First-principles data

| Formula | Symmetry | Case | Theory | Electron effective mass [electron masses] | expt. |
|---|---|---|---|---|---|
| ordered AlTe$_{0.25}$Se$_{0.5}$S$_{0.25}$ | P3m1 | in the Ga$_4$TeSe$_2$S lattice | PBE+D3(BJ) | 0.63 | - |
| Ge1 Mg1 O6 Sn4 | P4mm | - | rev-vdW-DF2 | 0.37 | - |
| ordered AgTa$_{0.5}$Nb$_{0.5}$O$_3$ | R$\bar{3}$ | +2% uniaxial deformation along [0001] | GGA-PBEsol | 0.44 | - |
| cubic perovskite BaTiO$_3$ | - | sheared by +1.8% between the [110] and [001] axes | GGA-PBE | 0.61 | unstrained BaTiO3 (P4mm): electron mass = 6.5 m_e |
| Li2 Nb1 O6 Sb1 | R$\bar{3}$ | - | r²SCAN | 0.76 | - |
| Ge2 N4 Si1 | P2$_1$/m | +1.5% (001) biaxial strain | GGA-PBE | 0.31 | - |
| InGa4AlN6 | P3m1 | - | GGA-PBE | 0.15 | - |
| Cu1 Li1 S1 | P6$_3$/mmc | +2% (0001) biaxial strain | LDA (VWN) | 0.13 | - |